Calculated properties

Crystal	Space group	Method	Remark	Enthalpy of formation [eV/atom]
tetragonal Ti2Ir2Co2ZnAl	P-4m2	r²SCAN+rVV10	-	-0.73
tetragonal FePt3Zn2	P4/mmm	LDA	doubtful: it includes the strain energy of another functional's geometry	-0.32